First-principles data

The (010) surface of Si2GeSn (Fmm2) (14.5 Å film, hydrogen-capped) was studied in PBEsol, where its computed smallest direct gap equals 0.421 eV.
chalcopyrite zinc germanium arsenide was studied in DD-r2SCANH, where its computed widest gap near the Fermi level equals 0.902 eV and its computed gap between filled and empty levels equals 0.902 eV. When it is measured, the band gap is 1.15 eV.
Within r2SCAN, the (11-20) face of In5NP4 (R3m, rhombohedral) (6.1 Å thick layer) is found to have an ionization potential of 5.25 eV.
Within HSE06, Au4InSi (P-1) is found to have a density of states within about 0.4 eV of the Fermi level of 0.257 states/eV per atom.
In substituting for Pd in Ca2PdNi3As4 (P-4m2) (1 in 4) was studied in PBEsol, where its density of states within about 0.4 eV of the Fermi level equals 0.450 states/eV per atom.
The (110) face of BaLa3 (P4/mmm, tetragonal) (5.2 Å thick layer) was studied in PBEsol, where its surface energy equals 0.66 J/m2.
Within r2SCAN, Ga24Al8AsN27P4 (P3m1) is found to have a density of states within about 0.4 eV of the Fermi level of 0.036 states/eV per atom.
A substitutional Al impurity at the Ga site (Al_Ga) (site 2 of 2) in ordered In0.25Ga0.75As0.5Sb0.5 (C2, monoclinic) (1 of 12 replaced) was studied in r2SCAN+SOC (remark: doubtful: it includes the strain energy of another functional's geometry), where its substitution energy equals -0.22 eV.
A substitutional P impurity at the S site (P_S) (site 1 of 4) in Zn7S4Se3 (R3m, rhombohedral) (P doping level: 25%) was studied in PBEsol (remark: doubtful), where its net spin moment of the cell equals 0.088 μB and its largest spin moment on one atom equals 0.043 μB.
Within HSE06, N substituting for P (site 1 of 5) in Ga5AlP5As (P3m1) (1 in 15) (remark: doubtful: it includes the strain energy of another functional's geometry) is found to have a substitution energy of 1.15 eV.
Hf5ZrSi3 (Amm2, orthorhombic) was studied in TM, where its volume equals 18.7 Å³/atom.
The (11-20) face of YCuP (P-6m2, hexagonal) (9.7 Å thick layer) was studied in r2SCAN, where its mean distance to the nearest neighbour equals 2.468 Å, its distance between the film's outermost nuclei equals 7.813 Å and its shortest distance between two atoms equals 2.233 Å.
The (001) face of Ni2HfSi (Pmma, orthorhombic) (6.0 Å thick layer) was studied in r2SCAN, where its density of states within about 0.2 eV of the Fermi level equals 0.789 states/eV per atom.
A neutral vacant Zn site (Va_Zn) (site 5 of 5) in ordered Hg0.375Zn0.625S0.875Se0.125 (P3m1, trigonal) (48 atoms per supercell, pure elements as reference) was studied in optPBE-vdW (remark: doubtful: it includes the strain energy of another functional's geometry), where its formation energy equals 3.42 eV.
Within HSE06, a substitutional Ti impurity at the Zr site (Ti_Zr) in Zr2Rh2Ag (P4/mbm, tetragonal) (1 of 12 replaced) is found to have a substitution energy of 0.35 eV.
A substitutional F impurity at the O site (F_O) in Zr3O (P6_322, hexagonal) (1 of 6 replaced) was studied in r2SCAN, where its density of states within about 0.4 eV of the Fermi level equals 0.619 states/eV per atom.
Within PET-OMat-S (machine-learned potential), Zn substituting for Al in Hf6PtAl2 (P-62m) (1 in 6) is found to have a substitution energy of 0.61 eV.
Within BEEF-vdW, the (010) face of Sn2Te5 (C2/m, monoclinic) (10.7 Å thick layer) (remark: doubtful: it includes the strain energy of another functional's geometry) is found to have a surface energy of 0.31 J/m2.
Within EAM (force field), NiCuAl4 (P-3m1, trigonal) (remark: doubtful: it relaxed to a cell whose proportions differ from the given one's by over 8%) is found to have a volume of 15.0 Å³/atom.
The (110) face of Ti5MoZn4 (P4/mmm, tetragonal) (4.5 Å thick layer) was studied in HSE06, where its computed band gap equals 0.00 eV.
Within HSEsol, a neutral vacant Te site (Va_Te) in a sheet of InSiTe3 (30-atom supercell) (remark: doubtful) is found to have an ionization potential of 5.60 eV.
Within r2SCAN, the (001) face of YbNi4P2 (P4_2/mnm, tetragonal) (5.3 Å thick layer) (remark: doubtful) is found to have a density of states within about 0.2 eV of the Fermi level of 1.131 states/eV per atom.
Within PBEsol, ordered Cd0.2Zn0.8S0.6Se0.4 (I-4m2, tetragonal) (remark: without LO-TO splitting) is found to have a highest zone-center phonon of 315 cm-1.
Nb substituting for Zn in zinc-blende ZnSe (F-43m) (1 in 16) was studied in r2SCAN+D3(BJ), where its net spin moment of the cell equals 2.926 μB and its largest spin moment on one atom equals 1.797 μB.
A substitutional Sn impurity at the Al site (Sn_Al) in ordered Ga0.75Al0.25P0.25As0.75 (Pc, monoclinic) (1 of 4 replaced) was studied in TM (remark: doubtful: it includes the strain energy of another functional's geometry), where its substitution energy equals 0.95 eV.
The (11-20) face of Pd2AgCuIn (R3m, rhombohedral) (7.2 Å thick layer) was studied in N12, where its work function equals 4.01 eV.
Within r2SCAN, a substitutional Sn impurity at the Ta site (Sn_Ta) in SbTaO4 (Pnna, orthorhombic) (1 of 8 replaced) is found to have a lattice constant a of 5.565 Å, a lattice constant b of 11.88 Å, a lattice constant c of 4.957 Å, a mean distance from the doped site to its 6 nearest neighbours of 2.057 Å and a change in volume per atom of -0.161 %.
Within r2SCAN, the (001) face of Fe4Pd4Ni (I4/mmm, tetragonal) (5.4 Å thick layer) is found to have a density of states within about 0.2 eV of the Fermi level of 0.936 states/eV per atom, a spin polarisation near the Fermi level of -70.64 % and a largest spin moment on one atom of 3.265 μB.
A substitutional Pb impurity at the In site (Pb_In) (site 2 of 2) in In3BiTe4 (Pmmn, orthorhombic) (1 of 12 replaced) was studied in LDA (remark: doubtful: it includes the strain energy of another functional's geometry), where its substitution energy equals -0.01 eV.
Within mBEEF, a neutral vacant Ta site (Va_Ta) in K3ZrTa2O9 (P-3m1, trigonal) (30-atom supercell) is found to have a density of states within about 0.4 eV of the Fermi level of 0.360 states/eV per atom.
A neutral Zr interstitial (Zr_i) in ordered Hf0.25Zr0.75TiN (Pm, monoclinic) (24-atom supercell) was studied in HSEsol (remark: doubtful: the average over energy may be far from the value at the Fermi level itself, and can even change the other way), where its density of states within about 0.4 eV of the Fermi level equals 0.341 states/eV per atom.
The (110) surface of PdAgZnIn (F-43m) (9.0 Å film) was studied in GAM, where its surface energy equals 0.81 J/m2.